| Compound | Space group | Functional | Calculated bandgap energy [eV] |
|---|---|---|---|
| Li2Sr3GeTe2 | P-3m1 | HSE06 hybrid DFT | 0.19 |